Simulation summary

When Sb<sub>2</sub>SeO<sub>6</sub> (space group Ccce) is calculated with SevenNet-l3i5 (machine-learned potential), the formation energy is -0.9 eV per atom.
We ran WC on K<sub>2</sub>MnGeF<sub>6</sub> (space group R-3) (remark: doubtful: it includes the strain energy of another functional's geometry) and found that its formation energy is -2.6 eV per atom.
We ran r2SCAN+rVV10 on C15 LaFe<sub>2</sub> (space group Fd-3m) and found that its formation energy is 0.2 eV per atom.
When perovskite CsCaH<sub>3</sub> is calculated with LAK, the formation energy is -0.5 eV per atom.